Within r2SCAN meta-GGA, hexagonal PdLa2Si3 (P6/mmm) is found to have a La 5d PDOS at EF (states/eV/La atom) of 0.81, a La 4f PDOS at EF (states/eV/La atom) of 0.084, a Pd 4d PDOS at EF (states/eV/Pd atom) of 0.19 and a Si 3p PDOS at EF (states/eV/Si atom) of 0.28.
Within r2SCAN meta-GGA, hexagonal Ga3Pt2Ti3 (P-62m) is found to have a Ti 3d PDOS at EF (states/eV/Ti atom) of 0.64, a Pt 5d PDOS at EF (states/eV/Pt atom) of 0.23, a Ga 4s PDOS at EF (states/eV/Ga atom) of 0.037 and a Ga 4p PDOS at EF (states/eV/Ga atom) of 0.16.